When the (11-20) facet of ZrCaP2 in R3m (5.7 Å slab) is calculated with SOGGA (remark: doubtful: it includes the strain energy of another functional's geometry), the E_surf is 1.40 J m⁻².

When a Bi dopant on a Si site (BiSi) (site 1 of 4) in TiSi2C3 in Cm (site fraction 1/16) is calculated with r2SCAN+D3(BJ), the energy of substitution is 4.75 eV.

When a Br dopant on a S site (BrS) (site 2 of 3) in CrY3BeS7 in P6_3 (site fraction 1/14) is calculated with r²SCAN (remark: not the ground state), the a is 9.651 Å, the lattice parameter c is 6.087 Å, the average nearest-neighbor distance at the 2-coordinate dopant site is 2.783 Å and the volume change per atom is 2.180 %.

When the (1 1 0) facet of NbTaTi2C4 in P4mm (4.4 Å slab) is calculated with GGA-PBEsol, the density of states within about 0.2 eV of the Fermi energy is 0.387 states/eV per atom.

When the (1 0 0) facet of Pd2SrP4 in I4/mmm (10.3 Å slab) is calculated with GGA-PBEsol, the density of states within about 0.2 eV of the Fermi energy is 0.198 states/eV per atom.

When a neutral Sn antisite on the Si site (SnSi) in SnGe2SiSe8 in P-4 (48-site supercell) is calculated with HSE, the average outward breathing displacement of the defect's nearest neighbours is 0.258 Å and the maximum host-atom displacement is 0.259 Å.

We ran GGA-PBEsol on a Cl dopant on an O site (ClO) in Zr3HfO in R-3m (site fraction 1/7) and found that its energy of substitution is 4.36 eV.

When the (101) surface of SrRh2As2 in I4/mmm (19.1 Å film) is calculated with r2SCAN+SOC, the density of states within about 0.2 eV of the Fermi energy is 0.485 states/eV per atom.

When Pd5V4 in I4/mmm is calculated with MACE-MPA-0 (machine-learned potential), the lowest Γ-point phonon frequency excluding acoustic modes (imaginary reported as negative) is 59.28 cm⁻¹.

We ran HSE on PtNi3Rh4Ge4 in P-43m and found that its atomic volume is 14.6 Å³ per atom.

We ran GGA-PBEsol on Al2PSb in R3m and found that its atomic volume is 24.6 Å³ per atom.

We ran r²SCAN on La substituting for U in U2Co2In in P4/mbm (1 in 12) and found that its density of states within about 0.4 eV of the Fermi energy is 1.504 states/eV per atom.

When MnCr5 in C2/m is calculated with GGA-PBEsol, the density of states within about 0.2 eV of the Fermi energy is 0.988 states/eV per atom, the modulus of rigidity (Hill average) is 132.6 GPa, the Hill-averaged Young's modulus is 344.7 GPa, the ν (Hill average) is 0.300, the longitudinal sound speed in the polycrystalline material is 7.658 km/s and the polycrystalline transverse sound velocity is 4.093 km/s.

We ran r²SCAN on the (0 0 1) facet of Ti2As in I4/mmm (21.1 Å slab) and found that its density of states within about 0.2 eV of the Fermi energy is 0.828 states/eV per atom.

We ran GGA-PBEsol on a neutral Co vacancy (VCo) in Co3Rh3MoTa in P-6m2 (24-site supercell) and found that its density of states within about 0.4 eV of the Fermi energy is 0.904 states/eV per atom, its spin polarization P close to the Fermi level is -6.19 %, its net spin magnetisation per cell is 3.144 Bohr magnetons and its highest spin magnetic moment among all atomic sites is 0.458 Bohr magnetons.

When neutral O in an interstitial position (O_i) in Cu2Au4Sr3 in C2/m (relative to the pure elements, supercell of 27 atoms) is calculated with HSE (remark: doubtful: it includes the strain energy of another functional's geometry), the formation energy E_f is -2.53 eV.

When In5Rb6GeAs6 in C2/m (near configuration) is calculated with r²SCAN (remark: doubtful), the pair interaction energy (negative = attractive) is -0.356 eV.

We ran HSE on the (11-20) facet of CuAcTeO6 in P312 (10.4 Å slab) and found that its ionization potential is 7.39 eV.

We ran SG4 on the (100) surface of Sc2Zn2Al in P4/mbm (13.4 Å film) and found that its density of states within about 0.2 eV of the Fermi energy is 0.802 states/eV per atom.

We ran HLE16 on Mg2RaS3 in Immm and found that its average electron effective mass is 0.55 m₀.

When the (1 0 1) facet of AlMo2Ti3 in P4/mmm (12.1 Å slab) is calculated with HSE, the work function is 3.46 eV.

When Ni12Co3Fe in P4/mmm is calculated with PET-OMat-S (machine-learned potential), the bulk modulus B_0 is 181 GPa.

When a neutral Rb vacancy (VRb) in EuRbO2 in R-3m (relative to the pure elements, supercell of 28 atoms) is calculated with PET-OMat-S (machine-learned potential), the formation energy E_f is 1.75 eV.

We ran LDA on a P dopant on a N site (PN) in AlTi4CN2 in P6_3/mmc (doped with 8.33% phosphorus) and found that its density of states within about 0.4 eV of the Fermi energy is 0.419 states/eV per atom.

We ran r²SCAN on a Sn dopant on a Sb site (SnSb) (site 3 of 5) in Al3GaInSb5 in R3m (site fraction 1/20) and found that its a is 4.407 Å, its lattice parameter c is 54.33 Å, its average nearest-neighbor distance at the 4-coordinate dopant site is 2.656 Å and its volume change per atom is 0.026 %.

We ran vdW-DF2 on the (1 0 0) facet of NbYSi in I4/mmm (3.9 Å slab) and found that its density of states within about 0.2 eV of the Fermi energy is 1.304 states/eV per atom.

We ran HSE on a neutral Te vacancy (VTe) (site 3 of 3) in ZnHg4Se2Te3 in Cm (30-site supercell) and found that its theoretical maximum gap around the Fermi energy is 0.299 eV and its theoretical HOMO-LUMO gap is 0.299 eV.

We ran r²SCAN on ScYSb in P4/nmm and found that its formation energy per atom is -1.03 eV atom⁻¹.

When Ti2NbP in Cmcm is calculated with GGA-PBEsol, the bulk modulus B_0 is 178 GPa.

We ran r²SCAN on a sheet of MnTi2Te6 and found that its density of states within about 0.4 eV of the Fermi energy is 0.441 states/eV per atom, its spin polarization P close to the Fermi level is -2.00 % and its highest spin magnetic moment among all atomic sites is 3.179 Bohr magnetons.

We ran HSE on the (100) surface of CaMnFeSi2 in I-4m2 (7.7 Å film) (remark: doubtful) and found that its spin polarization P close to the Fermi level is 13.43 %.

We ran GGA-PBEsol on WFe5Si4 in P4/mmm and found that its formation energy per atom is -0.53 eV atom⁻¹.